Calculated properties

Within DFT-HSE06, BeSi4O9 (space group Cc) is found to have a magnetization M of 0.00 Bohr magnetons per atom.

La15Cu16O45(BO3) (space group Cm) was studied in r2SCAN+U, where its magnetization M equals 0.00 Bohr magnetons per atom.

Within r2SCAN+rVV10, LiGe$_{3}$P$_{3}$ (space group P4/m) is found to have a magnetization M of 0.00 Bohr magnetons per atom.

α-NaFeO2-type SrHfN$_{2}$ (space group R$\bar{3}$m) was studied in r2SCAN+rVV10, where its magnetization M equals 0.00 Bohr magnetons per atom.

RbSc$_{15}$O$_{4}$ (space group P6$_{3}$/mmc) was studied in DFT-r2SCAN (remark: the magnetic order is undecided), where its magnetization M equals 0.39 Bohr magnetons per atom.

KLaCo4Ge2As2 (space group P4/mmm) was studied in DFT-r2SCAN, where its magnetization M equals 0.00 Bohr magnetons per atom.

Within DFT-HSE06, Ti$_{5}$O$_{7}$N$_{2}$ (space group C2/m) is found to have a magnetization M of 0.00 Bohr magnetons per atom.

alpha-quartz GeO2 (space group P3221) was studied in DFT-r2SCAN, where its magnetization M equals 0.00 Bohr magnetons per atom.

CaMgSi (space group P6$_{3}$/mmc) was studied in DFT-r2SCAN, where its magnetization M equals 0.00 Bohr magnetons per atom.

Ta$_{3}$Co$_{4}$Be$_{8}$ (space group Fm$\bar{3}$m) was studied in DFT-r2SCAN, where its magnetization M equals 0.00 Bohr magnetons per atom.

Within DFT-r2SCAN, SrRu$_{4}$O$_{12}$ (space group P2/m) is found to have a magnetization M of 0.00 Bohr magnetons per atom.

Within r2SCAN+rVV10, Ra4GeTe2 (space group I-42d) is found to have a magnetization M of 0.00 Bohr magnetons per atom.

ordered GaTe$_{0.25}$S$_{0.75}$ (space group P6$_{3}$/mmc) was studied in DFT-HSE06, where its magnetization M equals 0.00 Bohr magnetons per atom.

Na3AuO3 (space group P42/mnm) was studied in DFT-r2SCAN, where its magnetization M equals 0.00 Bohr magnetons per atom.

Within r2SCAN+rVV10, CsNi10Sn2Te4 (space group P4/mmm) (remark: the magnetic order is undecided) is found to have a magnetization M of 0.06 Bohr magnetons per atom.

Li47MoO24 (space group Pm) was studied in DFT-r2SCAN (remark: the magnetic order is undecided), where its magnetization M equals 0.04 Bohr magnetons per atom.